Calculated properties

Q: What does HSE12s give for the (1 0 0) face of S₄SnY₅ [No. 87] (13.3 Å film) (remark: doubtful: it includes the strain energy of another functional's geometry)?
A: The surface energy is 0.8 J m-2.

Task: estimate the r2SCAN+rVV10 result for the (0 1 0) face of Al₂As₄Ba₂Mg [No. 12] (8.1 Å film).
Answer: surface energy 1.0 J m-2